{"compound": "BaN4", "space_group": "Pnma", "system": "wavelength: 532, thickness: 10", "method": "r²SCAN", "remark": "only rough, in a semimetal", "plasma frequency anisotropy ωp,mid/ωp,max along the principal axes": 0.96}
{"compound": "GeS2", "space_group": "I-42d", "system": "carriers: electrons", "method": "a model fitted to full electron-phonon transport (PBEsol, on bands fitted to HSE06's, with spin-orbit coupling)", "n-type PF_max (averaged over directions, model fitted to full electron-phonon matrix elements) [μW/(cm K²)]": 4.6}